First-principles data

aqueous [Ca(C2H4NO2)(OH)(H2O)5], capped trigonal prismatic, singlet, ligand bound by 1 carboxyl O; ligand, in any protonation state: glycinate / ωB97M-V/SMD//B3LYP-D4 with 12 explicit outer waters / total IAO charge on the outer water molecules: -0.16 e
amorphous Ga-Zn oxide (Ga:Zn = 1:5), O atom (neighbours Zn at 1.93 Å (which has 4 O), Zn at 1.94 Å (4 O), Zn at 1.95 Å (4 O), Zn at 1.97 Å (4 O)), defect-free, quenched sample 7, 1 eV broadening, energy scale calibrated to ZnO's measured peak / r²SCAN with a full core hole (remark: such values missed their lab check; a learned potential made the glass) / E_onset (O K-edge, σ = 0.25 Mb): 532.49 eV / spectral centroid Ec of the oxygen K-edge absorption in the range 528 to 548 eV: 538.57 eV / energy position E_max of the only O K-edge XAS maximum: 536.4 eV
reaction H2O* + O* → 2 OH* on Ru/Si-terminated CsCl-type RuSi(110) precovered with 14.4 Si per nm², surface cell area 0.97 nm² / rev-vdW-DF2 (remark: this method missed its lab check on clean surfaces' barriers; the surface itself rearranges; an adsorbed state may be short-lived) / Ea,rev (from separately adsorbed products): 0.67 eV
a-Ta2O5 with 4.7 OH/nm², reaction O-H* + O-Ta(NtBu)(NEt2)2* → (O)2Ta(NtBu)(NEt2)* + HNEt2 (later ligand exchange; following O-H* + Ta(NtBu)(NEt2)3 → O-Ta(NtBu)(NEt2)2* + HNEt2; the grafted Ta is bonded to one O of the surface), 1.27 nm² surface cell / ωB97M-V//r²SCAN+rVV10 (remark: r2SCAN+rVV10 missed its lab check on barriers; may be largely strain; one patch of a glass that a learned potential made; other bonds change too; the starting surface has a lower form) / reaction barrier: 0.68 eV / reverse activation energy from the adsorbed products: 1.03 eV / overall activation energy, largest rise from any state to a later one, with desorption included: 0.73 eV
gas-phase formation of Sc(CH3)Br2 and Ga(CH3)2Br from ScBr3 and Ga(CH3)3 via ligand exchange / ωB97X-D3(BJ) / Sc–Br bond distance (reacting bond, first reactant): 2.41 Å / BO_Mayer(Sc–Br) of the reacting bond in reactant 1: 1.12 / Sc partial charge in the first reactant (Hirshfeld scheme): 0.59 e / R_Ga–C (reacting bond in reactant 2): 1.97 Å / Mayer's bond order for the reacting gallium-carbon bond in the second-listed reactant: 1.03 / Hirshfeld (stockholder) charge of gallium in the second reactant: 0.52 e
amorphous SiO2 with 4.1 F per nm², C atom (bonded to 2 H, N and C) of intact adsorbed BuNH2, coverage 0.69 per nm² / HSE06 ΔSCF on r²SCAN+rVV10 geometries (remark: not checked against measurements; one small patch, and a learned potential made the glass; the surface is metastable, as it has a lower form) / core-level C 1s binding-energy shift (relative to C bonded to 2 H, N and C in gaseous BuNH2): 1.36 eV
Si0.5Ge0.5(100)-(2×1), with one H on each dimer atom, then modified (added O: 3.3 per nm²), recoil ejection of O from the surface, kick along the outward normal to the O atom, which has 2 O-Si bonds to the surface and lies 1.36 Å below the highest atom, 1.22 nm² cell at 0 K, one trajectory after a recoil of 12.35 eV / r²SCAN molecular dynamics / attractive force drawing O back to the surface after 4.53 fs: 5.26 eV/Å / attractive force drawing O back to the surface after 9.65 fs: 5.96 eV/Å / attractive force drawing O back to the surface after 14.75 fs: 4.34 eV/Å / attractive force drawing O back to the surface after 22.11 fs: 2.48 eV/Å / attractive force drawing O back to the surface after 30.63 fs: 2.50 eV/Å / attractive force drawing O back to the surface after 42.92 fs: 1.43 eV/Å
amorphous HfO2 on amorphous InGaZn4O7, In atom (bonded to 6 O at 2.12 to 2.25 Å; 4.1 Å from the defect's centre; 4.1 Å into the amorphous InGaZn4O7 from the interface) at a Zn vacancy with added H (charge -1; 1.4 Å into the amorphous InGaZn4O7 from the interface) in a stack / HSE06 ΔSCF (remark: atoms' shifts narrowly missed their lab check; one small model of the interface; includes a wider rearrangement of the stack; the passivant doesn't stay bonded at the defect) / In 3d core-level shift relative to the same atom in the defect-free structure: -0.63 eV